Computed values

* TaV₂Mo₃ (I4/mmm, No. 139): optB88-vdW (remark: doubtful: it includes the strain energy of another functional's geometry) formation energy -0.12 eV/atom
* ordered Ga₀.₅Al₀.₃₇₅In₀.₁₂₅As₀.₇₅Sb₀.₂₅ (Cm, No. 8), [100] axis strained uniaxially by +1.2%: DFT (PBEsol) (remark: doubtful: the gap is so narrow that the bands may be inverted) mean electron effective mass 0.04 m_e
* Sr₃HfFe₂O₉ (P4/mmm, No. 123): HSE06 hybrid DFT largest spin moment on one atom 3.721 μB
* CsRbPb2Br6 (P4/mmm), +1.2% shear strain between [110] and [001]: DD-RSH-CAM (remark: doubtful: the k-points may have missed a band edge, or a crossing of bands) computed smallest direct gap 2.933 eV
* InGaB2P4 (C2), C2 order: PET-OMat-S (machine-learned potential) shear modulus (Hill average) 58.21 GPa, Young's modulus (Hill average) 146.0 GPa, highest zone-centre vibration of the computed cell 640.5 cm⁻¹, energy relative to the Amm2 order -7.947 meV/atom, Poisson's ratio (Hill average) 0.254, Vickers hardness (empirical estimate) 8.790 GPa
* In6Al2O (Fm-3m), on the lattice of Sc6Al2O: HSE06 hybrid DFT computed band gap 0.00 eV
* TiPd₂ (I4/mmm, No. 139), [100] axis strained uniaxially by +3%: DFT-LDA density of states within about 0.2 eV of the Fermi level 0.605 states/eV per atom, mean Fermi velocity 3.551 10⁵ m/s
* YPt₂Pb (P6₃/mmc, No. 194): AM05 (remark: doubtful: it includes the strain energy of another functional's geometry) formation energy -0.74 eV/atom
* YCuP₂S₆ (P3̄1c, No. 163): DFT-LDA computed band gap 1.18 eV
* TaNi₃AlGa (Pmma, No. 51): MACE-MPA-0 (machine-learned potential) volume 12.9 Å³/atom
* La₂YScO₆ (P6̄m2, No. 187): HSE06 hybrid DFT volume 19.5 Å³/atom
* LiMgBN2 (I-4m2): DFT-LDA hole mass (harmonic mean over directions) 1.138 m_e, shear modulus (Hill average) 20.18 GPa, Young's modulus (Hill average) 55.98 GPa, elastic constant C11 108.7 GPa, elastic constant C12 55.70 GPa
* LaPtSn₂ (P2₁/m, No. 11): SevenNet-0 (machine-learned potential) shear modulus (Hill average) 14.21 GPa, Young's modulus (Hill average) 40.03 GPa, Poisson's ratio (Hill average) 0.409, longitudinal speed of sound in a polycrystal 3.178 km/s, transverse speed of sound in a polycrystal 1.248 km/s, elastic Debye temperature 142.1 K
* LuMn6Se8 (Fm-3m), +2% uniaxial strain along [111]: PBEsol+DMFT (remark: not the ground state) largest lasting moment of a d shell in the paramagnet 4.263 μB, largest instantaneous moment of a d shell 4.328 μB
* ordered Sc₂Rh₄ZnAl₀.₅Ga₀.₅ (I4/mmm, No. 139): PET-OMat-S (machine-learned potential) formation energy -0.89 eV/atom
* Na₂ScBiSe₂S₂ (P2/m, No. 10), biaxially strained by +0.5% in the (001) plane: HSE06 hybrid DFT computed smallest direct gap 2.694 eV, median energy of the optical transitions 5.261 eV, energy relative to the unstrained cell 0.263 meV/atom, mean in-plane stress, positive in tension 0.548 GPa